crystal; symmetry; case; functional; result
Ba4Ta2O9; P63/m; (0001) surface, ending in half a plane of Ba over 3 O, from the bulk band edges; hybrid DFT (HSE06); ionization potential 4.26 eV
ζ′-Ag2Ga; -; (11-20) surface plane, 2 Ag termination above 3 Ga; DFT (r2SCAN); work function 4.24 eV
o-HfO2; Pca21, No. 29; yttrium substitutional on hafnium (YHf); hybrid DFT (HSE06); "transition level above valence band (+1/-1) 0.72 eV; transition level below conduction band (+1/-1) 5.37 eV"
marcasite-type RuTe2; Pnnm, No. 58; (110) surface plane, Te termination above Te and 2 Ru; DFT (r2SCAN); tensile surface stress averaged over directions 1.2 N/m